First-principles data

Compound & Symmetry & Case & Functional & Remark & Result \\
\hline
ordered Cs$_{0.6}$Li$_{0.4}$Br & Imm2 & neutral interstitial Li, 30-atom cell & PBEsol & doubtful & net spin magnetization integrated over the cell 0.435 μ_B; largest on-site spin moment 0.028 μ_B \\
CuK$_{2}$RbCs$_{2}$Sb$_{2}$ & R$\bar{3}$m & neutral Cs antisite on the K site, 32-atom cell, from the pure elements & LDA & doubtful: it includes the strain energy of another functional's geometry & energy of formation -0.03 eV \\
WFeO$_{4}$Cl & P4/nmm & ultrathin sheet, 1 layer & TASK & not the ground state & largest on-site spin moment 4.188 μ_B \\
Mg$_{2}$SiSe$_{4}$ & Fd$\bar{3}$m & - & r2SCAN & - & unit-cell parameter a 10.74 Å; theoretical density 4.212 g/cm3; average nearest-neighbor distance ⟨d$_{NN}$⟩ 2.421 Å; average distance d$_{avg}$ from Si to the 4 nearest atoms 2.312 Å \\
PdZrSc$_{2}$ & P4/mmm & neutral Sc monovacancy, 32-atom cell & r2SCAN & - & avg. 1NN radial relaxation around the defect (+ outward, − inward) 0.014 Å; max. displacement of host atoms 0.194 Å \\
La$_{2}$NSeF(110) surface & C2/m & 7.6 Å film & PBEsol & doubtful: the cells may differ in a second way, such as a distortion that only some of them made, so their differences needn't come from the stated change & surface energy γ 1.09 J/m2 \\
In$_{3}$PtPd$_{2}$U$_{3}$ & P$\bar{6}$ & - & PBEsol & - & net spin moment 0.75 μB/atom \\
NbPtGe & P-6m2 & (11-20) surface, 8.6 Å film & HSE06 & doubtful & work function Φ 4.57 eV \\
BaZnBiSb & I4/mmm & (100) surface, 11.3 Å film & SG4 & doubtful: it includes the strain energy of another functional's geometry & surface energy γ 0.63 J/m2 \\
BiSn$_{3}$Au$_{3}$ & R$\bar{3}$ & - & SevenNet-l3i5 (machine-learned potential) & doubtful: it relaxed to a cell whose proportions differ from the given one's by over 8% & bulk modulus B 51 GPa \\
Cu$_{4}$Ni$_{2}$Ca(101) surface & I4/mmm & 3.8 Å film & vdW-DF-cx & doubtful & average DOS within approximately ±0.2 eV of the Fermi level 0.828 states/eV per atom \\
HgCd$_{2}$Te$_{3}$(100) surface & Imm2 & 9.2 Å film & r2SCAN+D3(BJ)-ATM+SOC & doubtful: it includes the strain energy of another functional's geometry & surface energy γ 0.31 J/m2 \\
HfNa$_{2}$I$_{6}$ & R$\bar{3}$ & ultrathin sheet, 2 layers & r2SCAN+D3(BJ) & - & EA 4.03 eV \\
Ga$_{3}$In$_{4}$PAs$_{6}$ & P1 & neutral In antisite on the Ga site (site 1 of 3), 28-atom cell & HSE06 & - & computed max. energy gap near E$_{F}$ 0.838 eV; computed HOMO-LUMO gap 0.838 eV \\
Sr2Ca2MgCdP4 & Cm & - & OFR2 & - & electron effective mass 0.37 m₀ \\
TaW3S2Se6 & Pmm2 & - & r2SCAN+rVV10 & - & unit-cell parameter a 3.309 Å; length of lattice vector b 12.85 Å; length of lattice vector c 5.734 Å \\
Nb$_{3}$HfCa$_{4}$N$_{8}$ & R$\bar{3}$m & neutral Nb monovacancy, 32-atom cell, from the pure elements & r2SCAN+SOC & doubtful: it includes the strain energy of another functional's geometry & energy of formation 5.85 eV \\
AgCuIn2Te4 & I-42m & - & r2SCAN & - & V/N 32.1 Å³ per atom \\
theta-TaN & - & substitutional Nb impurity at the Ta site, 25% Nb & r2SCAN & - & unit-cell parameter a 2.944 Å; length of lattice vector c 2.886 Å; average nearest-neighbor distance at the 6-coordinate dopant site 2.236 Å; relative change in volume per atom 0.104 % \\
Fr2ThI6 & P-3m1 & (10-10) surface, 21.8 Å film & r2SCAN & - & computed E$_{g}$ (direct) 3.503 eV \\
TiNb$_{5}$C$_{6}$(010) surface & C2/m & 9.4 Å film & r2SCAN & - & average DOS within approximately ±0.2 eV of the Fermi level 0.373 states/eV per atom \\
Zn$_{6}$PdNiRh$_{4}$ & I4/mmm & - & MACE-MPA-0 (machine-learned potential) & - & Voigt–Reuss–Hill shear modulus 62.39 GPa; aggregate Young's modulus Y (VRH) 164.3 GPa; frequency of the highest optical mode at Γ in the computed cell 219.4 cm-1; energy relative to the composition-weighted average of Rh$_{2}$PdZn$_{3}$ and Rh$_{2}$NiZn$_{3}$ in their P4/mmm forms 10.37 meV/atom; Poisson's ratio (Voigt–Reuss–Hill average) 0.317; v$_{L}$ (polycrystal) 4.876 km/s \\
CdSrSbBr & C2/m & - & PBEsol & - & unit-cell parameter a 8.147 Å; length of lattice vector b 4.707 Å; length of lattice vector c 13.42 Å; theoretical density 5.296 g/cm3; average nearest-neighbor distance ⟨d$_{NN}$⟩ 2.957 Å; average distance d$_{avg}$ from Sr to the 6 nearest atoms 3.201 Å \\
Rb$_2$LiSb & Cmcm & - & vdW-DF-C09 & doubtful: it includes the strain energy of another functional's geometry & ΔH$_{f}$ -0.56 eV/atom \\